Simulation summary

When the reaction Si-O + HCl → Si-Cl + H-O of one molecule with one Si-O bond in amorphous HfSiO4 (at one 1.62 Å bond picked as typical, with the attacked Si bonded to 4 O, and the leaving O to 2 Si at an angle of 138° to the bond) is calculated with PBE0-D3(BJ) on r2SCAN+rVV10 geometries (remark: a learned potential made the glass; the attacked bond doesn't fully break), the calculated transition-state band gap at Γ is 5.96 eV and the calculated product-state energy gap of the cell at the Gamma point is 6.33 eV.